Simulation summary

Y-Au-Cd compound Y4Au3Cd (No. 123), on the lattice of Y4Au3Zn; PBEsol (remark: without LO-TO splitting); highest zone-center phonon frequency 182 cm⁻¹
orthorhombic tungsten monoboride; r2SCAN (remark: without LO-TO splitting); highest zone-center phonon frequency 668 cm⁻¹
Pd-Fe-Zn compound Pd3FeZn2 (No. 123), on the lattice of Pd3FeCu2; r2SCAN (remark: without LO-TO splitting); highest zone-center phonon frequency 233 cm⁻¹
Ba-Ca-Cu compound BaCaCu (No. 107); PBEsol (remark: without LO-TO splitting); highest zone-center phonon frequency 158 cm⁻¹
Zn4HgS3Se2 (No. 160); PET-OMAD-S (machine-learned potential) (remark: without LO-TO splitting); highest zone-center phonon frequency 329 cm⁻¹
Sc2PbTiO6 (R3); HSE06 (remark: without LO-TO splitting); highest zone-center phonon frequency 690 cm⁻¹
Mg2CaAs2O8 (No. 147); r2SCAN (remark: without LO-TO splitting); highest zone-center phonon frequency 1014 cm⁻¹
molybdenum mononitride (No. 194), -2.4% biaxial strain in the (11-20) plane; SevenNet-0 (machine-learned potential) (remark: without LO-TO splitting); highest zone-center phonon frequency 529 cm⁻¹
VIr3 (Pm-3m), at 3 GPa; r2SCAN (remark: without LO-TO splitting); highest zone-center phonon frequency 187 cm⁻¹
tetragonal PTO (No. 99), -1% biaxial strain in the (110) plane; r2SCAN (remark: without LO-TO splitting); highest zone-center phonon frequency 732 cm⁻¹ [experiment: unstrained PbTiO3 (tetragonal, P4mm): highest zone-centre phonon = 794 cm⁻¹ (single crystal, A1(LO3) mode, Raman)]
strontium gold silicide (SrAuSi) (No. 187); optPBE-vdW (remark: without LO-TO splitting); highest zone-center phonon frequency 263 cm⁻¹
Ti2SSeTe2 (No. 156); vdW-DF-C09 (remark: without LO-TO splitting); highest zone-center phonon frequency 342 cm⁻¹